DFT results

Compound; System; Method; Remark; Result
the gas-phase silylation MoO2I2 + Si2H6 → MoO2(SiH3)I + SiH3I; -; PBE0-D3(BJ)//ωB97X-D3(BJ); "not checked against measurements; DFT didn't confirm the whole path; part of the path wasn't followed, so the barrier may be higher"; activation enthalpy ΔH‡ at 298 K relative to separated reactants (singlet pathway) 109.2 kJ/mol
Ir(C₂H₄)* on CO-precovered Ir(111), 3.9 CO nm⁻²; 1.03 nm² cell; RPBE//rev-vdW-DF2; the same calculation in rev-vdW-DF2 missed its lab check on clean surfaces; "formation energy relative to Ir(s), CH₄(g) and H₂(g) 2.88 eV; change in adsorption energy relative to the clean surface (positive = weaker binding) 0.39 eV"
a-Ta₂O₅ with an OH site density of 4.7 sites/nm²; "MoO2Cl2 adsorbed on a full inhibitor layer of ethanol (bound by EtOH + OH* → C2H5O* + H2O; 4.7 per nm²), less one molecule per cell,, 1.27 nm² cell"; transition-state theory on ωB97M-V//r²SCAN+rVV10; "not checked against measurements; one patch of a glass that a learned potential made; the slab has a lower form; with estimated vibrations"; "activation energy for molecular desorption from the Arrhenius equation at 400 °C 1.14 eV; 250 °C rate constant for desorption as the intact molecule, as log10(k/s⁻¹) 7.8; 400 °C rate constant for desorption as the intact molecule, as log10(k/s⁻¹) 10.3; 550 °C rate constant for desorption as the intact molecule, as log10(k/s⁻¹) 11.8"
amorphous InGaZnO4; "O atom (bonded to 1 In, 1 Ga and 1 Zn; to 2 In and 1 Zn without the defect; 1.52 Å from the defect) at interstitial H (charge -1; as a hydroxyl; nearest metals Zn at 2.4 Å, Ga at 2.5 Å, Ga at 2.5 Å, In at 2.7 Å and Zn at 3.2 Å)"; r2SCAN meta-GGA; "such values missed their lab check; a learned potential made the glass; metals trap two of the electrons, and in HSE06 such forms are almost never as stable as charge +1; includes a lasting rearrangement of the glass"; "¹⁷O quadrupolar coupling constant C_Q 3.89 MHz; EFG tensor asymmetry 0.52"
Cl* on Ru(0001) with 23.6 pre-adsorbed B* per nm²; 1.02 nm² cell; rev-vdW-DF2; "the surface itself rearranges; the layer has a lower arrangement that the search missed; the search may have missed a lower arrangement of the layer"; "net adsorbate charge (Bader partitioning of the electron density) -0.67 e; work function change upon adsorption, ΔΦ 0.37 eV; highest adsorbate normal-mode frequency (harmonic approximation) 380 cm-1"
TiN (100), bare; "reaction MoCl5 → MoCl4* + Cl* at a full inhibitor layer of ethanol (bound by EtOH → C2H5O* + ½ H2; 6.7 per nm²), 1.78 nm² cell"; rev-vdW-DF2//r²SCAN+rVV10; "not checked against measurements; a product has no bond to the surface, and might desorb"; E(adsorbed products) − E(separated reactants) -1.10 eV
substrate-free film of 6 cation layers cut parallel to (101̄0) from a wurtzite-type GaN crystal (P63mc); at +2% biaxial strain, bare; r²SCAN on r²SCAN+rVV10 geometries; not checked against measurements; "surface energy σ (mean of both faces, relative to the equally strained crystal) 1.73 J/m2; energy relative to the bulk wurtzite (P63mc) phase without strain 328.4 meV per cation; energy of the equally strained crystal that it was cut from relative to the bulk wurtzite (P63mc) phase without strain 18.8 meV per cation; magnitude of the vacuum potential step across the slab 0.01 eV"
hafnon (hafnium(IV) silicate); Ti_Si; DD-RSH-CAM; "less sure for a partly filled d or f shell; the carriers may be the host's own; a charge may not be stable; this method missed its lab check"; "ε(2+/0) − E_v 1.09 eV; E_c − ε(2+/0) 7.77 eV; ε(-/2-) − E_v 8.10 eV; E_c − ε(-/2-) 0.76 eV"
amorphous HfO2 on amorphous InGa3Zn2O8; model's 3 O atoms bonded to one Ga, one Hf and one Zn in the amorphous InGa3Zn2O8 in a stack; PBEsol on HSE06 geometries; "atoms' shifts narrowly missed their lab check; one small model of the interface"; "mean initial-state ΔBE(O 1s) relative to the a-InGa₃Zn₂O₈ interior average -0.51 eV; initial-state O 1s XPS shift (minimum, referenced to the average peak position inside the amorphous InGa₃Zn₂O₈ film) -0.66 eV; upper end of the range of initial-state O 1s binding-energy shifts from the average line inside the a-InGa₃Zn₂O₈ -0.38 eV"
perovskite SrTiO₃ with 2 Na substituting for Sr and 1 O vacancy per 4 formula units; lowest arrangement found, stress-free, space group Cm, pseudocubic axes a ≤ b ≤ c; GGA-PBEsol; "not checked against measurements; omits the quantum motion that keeps real SrTiO3 non-polar; includes local shifts around the defects"; "average a-axis polar displacement of titanium atoms 0.000 Å; site-averaged Ti polar displacement δ_b 0.172 Å; average Ti polar off-centering along c 0.119 Å; formal-charge ionic polarization 27.4 μC/cm²"
N on O's site in amorphous In-Ga-Zn oxide (In:Ga:Zn = 1:1:4); at an O site originally bonded to Zn at 1.99 Å, Zn at 2.03 Å, Zn at 2.04 Å, Zn at 2.09 Å; HISS; "a learned potential made the glass; not checked against measurements, and a related check on crystals missed; one site in one model"; "O vacancy filling energy relative to ½N₂ (q = 0 empty, q = -1 filled, E_F at the CBM, negative if exothermic) -0.86 eV; O vacancy filling energy relative to ½N₂ (q = +2 empty, q = -1 filled, E_F at the CBM, negative if exothermic) -1.74 eV"
gas-phase reaction LaPh3 → LaPh2 + Ph; -; PBE0-D3(BJ); not checked against measurements; "bond dissociation enthalpy, ΔH_298 311.7 kJ/mol; reaction entropy change at 298 K, 1 bar 167 J/(mol K)"